Simulation summary

formula & symmetry & case & method & longest distance from Nb to its first shell of neighbours [Å] \\
\hline
monoclinic Nb$_5$Ga & P2/m, No. 10 & -1.5% uniaxial strain along [100] & r²SCAN & 3.463 \\